Relaxed structures from a DFT study of Co substituting for Cu at the Σ5 (310)[001] symmetric tilt grain boundary in fcc Cu; one Co atom per 0.20 nm² of boundary, pulled along its normal at 0 K with the lateral lattice held, 40-site bicrystal 3.6 Å across at its narrowest with boundaries 12 Å apart

They can include metastable forms, forms that only their symmetry keeps from distorting, and reference structures, such as a clean host or a free molecule. Many lattices were held, and may come from another functional. Learned potentials proposed many of the starting structures, and made any amorphous part.

A periodic cell (2 Co and 38 Cu atoms, net moment 3.8 μB), relaxed in RPBE with the lattice held, which leaves a tensile stress of 13.9 GPa along z:
40
Lattice="3.6801 0 0 0 5.8187 0 0 0 27.5393" pbc="T T T"
Cu 0.913 0.345 0.023
Cu 0.913 3.732 1.26
Cu 2.753 1.879 2.018
Cu 0.913 0.128 2.744
Cu 2.753 4.197 3.332
Cu 0.913 2.473 3.939
Cu 2.753 0.731 4.638
Cu 0.913 4.806 5.295
Cu 2.753 3.075 5.943
Cu 0.913 1.341 6.597
Cu 2.753 5.424 7.263
Cu 0.913 3.681 7.912
Cu 2.753 1.947 8.568
Cu 0.913 0.214 9.222
Cu 2.753 4.291 9.87
Cu 0.913 2.548 10.55
Cu 2.753 0.814 11.222
Cu 0.913 4.914 11.821
Cu 2.754 3.15 12.452
Co 0.913 1.435 13.1
Cu 2.754 5.481 13.786
Cu 2.754 2.069 15.003
Cu 0.914 3.925 15.764
Cu 2.754 5.68 16.499
Cu 0.914 1.612 17.081
Cu 2.754 3.336 17.684
Cu 0.914 5.08 18.388
Cu 2.753 1.007 19.045
Cu 0.913 2.738 19.693
Cu 2.753 4.474 20.345
Cu 0.913 0.392 21.016
Cu 2.753 2.137 21.659
Cu 0.913 3.872 22.323
Cu 2.753 5.608 22.976
Cu 0.913 1.527 23.628
Cu 2.754 3.277 24.288
Cu 0.913 5.011 24.999
Cu 2.753 0.922 25.572
Cu 0.914 2.671 26.204
Co 2.753 4.376 26.913

A periodic cell (2 Co and 38 Cu atoms, net moment 3.8 μB), relaxed in RPBE with the lattice held, which leaves a tensile stress of 14.1 GPa along z:
40
Lattice="3.6801 0 0 0 5.8187 0 0 0 27.7189" pbc="T T T"
Cu 0.915 0.342 0.006
Cu 0.916 3.742 1.258
Cu 2.755 1.896 2.049
Cu 0.916 0.138 2.756
Cu 2.755 4.21 3.352
Cu 0.915 2.483 3.962
Cu 2.755 0.74 4.661
Cu 0.915 4.816 5.317
Cu 2.754 3.084 5.97
Cu 0.915 1.348 6.623
Cu 2.755 5.431 7.295
Cu 0.915 3.685 7.939
Cu 2.755 1.951 8.606
Cu 0.916 0.216 9.26
Cu 2.755 4.297 9.912
Cu 0.914 2.546 10.575
Cu 2.756 0.812 11.292
Cu 0.915 4.902 11.861
Cu 2.754 3.152 12.496
Co 0.916 1.448 13.21
Cu 2.755 5.483 13.856
Cu 2.756 2.072 15.119
Cu 0.915 3.916 15.919
Cu 2.755 5.677 16.617
Cu 0.915 1.604 17.216
Cu 2.755 3.332 17.825
Cu 0.915 5.075 18.525
Cu 2.755 1.001 19.182
Cu 0.915 2.733 19.834
Cu 2.755 4.47 20.488
Cu 0.915 0.387 21.16
Cu 2.755 2.134 21.804
Cu 0.915 3.868 22.471
Cu 2.755 5.605 23.125
Cu 0.915 1.524 23.778
Cu 2.755 3.275 24.441
Cu 0.915 5.009 25.158
Cu 2.755 0.92 25.727
Cu 0.915 2.67 26.36
Co 2.756 4.374 27.074
